Compound; Space group; Case; Functional; Result
intermetallic FeIr5; P4/mmm, tetragonal; -; r²SCAN; "density of states N(E) averaged over approximately EF ± 0.4 eV 0.832 states/eV per atom; largest atomic spin magnetic moment 3.062 μB"
Mg7Ga4; P-6m2; neutral Ga vacancy (10-fold site), 33-atom cell; HLE17; density of states N(E) averaged over approximately EF ± 0.4 eV 0.338 states/eV per atom